DFT results

anatase TiO2 with 2 Nd for Ti and 1 O vacancy in 8 formula units, lowest arrangement found, stress-free, space group P1 / DD-PBE0 on r2SCAN+rVV10 geometries (remark: not checked against measurements; the anatase cell is probably only metastable; the anatase cell is partly reconstructed; 4f levels left out) / calculated band gap E_g: 4.4 eV
monoclinic zirconium oxide, Ge-vacancy pair (Ge_Zr–V_O), charge +2, on the O site with 3 Zr at 2.05 to 2.16 Å, atom: Zr with 6 O at 2.03 to 2.24 Å, 2.2 Å from the defect / HSE06 ΔSCF on r2SCAN geometries (remark: such values missed their lab check, which had only other elements) / binding-energy shift of the Zr 3d photoemission peak from its position in the defect-free material: 0.64 eV
gaseous MoCl3(NMe2), name: trichloro(dimethylamido)molybdenum / PBE0-D3(BJ)//ωB97X-D3(BJ) (remark: the singlet is spin-contaminated, so the true gap is probably about twice this) / singlet–triplet electronic energy gap (E_S − E_T): 0.28 eV
isolated Ag⁰–La⁰ atom pair, lowest-lying electronic state obtained / scalar-relativistic r2SCAN / E_HOMO at R = 0.35 Å: -2.70 eV / E_HOMO at R = 0.4 Å: -3.40 eV / E_HOMO at R = 0.45 Å: -5.27 eV / E_HOMO at R = 0.5 Å: -5.45 eV / E_HOMO at R = 0.6 Å: -4.88 eV / E_HOMO at R = 0.7 Å: -4.03 eV